Formula, Space group, Case, Functional, Result
Li3MgBeAl7Sb4Te8, P1, (010) surface, r2SCAN+rVV10, surface energy 0.39 J m⁻²
Sr23O22(O2)2, P4mm, -, r²SCAN, enthalpy of formation -2.77 eV per atom